Formula; Case; Functional; Remark; Result
gaseous TaO(OMe); name: methoxooxotantalum; ωB97M-V//ωB97X-D3(BJ); spin-contaminated; ground-state 2S + 1 value 1
dissociation of RuO2F2 into RuO2F and F in the gas phase; -; PBE0-D3(BJ)//ωB97X-D3(BJ); not checked against measurements; ΔE_diss(0 K) 3.06 eV